Calculated properties

compound; symmetry; functional; remark; energy of mixing from Pb2NiWO6 and Sr2NiWO6 in the Fm-3m structure [meV/atom]
SrPbNiWO6; F-43m; SCAN; doubtful: the cell and its end members may not have kept one structure; -1.289